Calculated properties

According to hybrid DFT (HSE06), the point defect K_{Cs} in Cl2Cs2F4Pt (space group I4/mmm, no. 139) (1-in-8 replacement) has a computed largest spacing between adjacent energy levels near the Fermi level of 3.511 eV and a computed E_gap (HOMO-LUMO) of 3.511 eV. At the hybrid DFT (HSE06) level, F3K3O3W (space group R3, no. 146) shows a computed largest spacing between adjacent energy levels near the Fermi level of 6.272 eV and a computed E_gap (HOMO-LUMO) of 6.272 eV. In the lab, F3K3O3W (monoclinic, Cm) shows a band gap of 4.3 eV (298 K).